At the r2SCAN meta-GGA level, orthorhombic Sc4B3C4 (space group Cmmm, no. 65) shows a ΔHf of -0.7 eV/atom.
According to r2SCAN meta-GGA, rhombohedral Zr2GaAl3 (space group R-3m, no. 166) has an occupation n_4d per Zr atom of 3.2, a mean energy of the filled zirconium 4d states measured from the Fermi level of -1.79 eV, an occupation n_4s per Ga atom of 1.0, a mean energy of the filled gallium 4s states measured from the Fermi level of -7.42 eV, an occupation n_4p per Ga atom of 2.4 and a mean energy of the filled gallium 4p states measured from the Fermi level of -3.87 eV.